Simulation summary

In experiments on InSb (ZnS type, F-43m), the band gap is 0.17 eV (298 K). In experiments on InSb (zincblende, F-43m), the density is 5774 kg/m³ (300 K). HSEsol predicts that wurtzite indium monoantimonide has a calculated least direct gap of 0.43 eV, a density of 5.79 g/cm³ and an energy above competing phases of 9 meV/atom.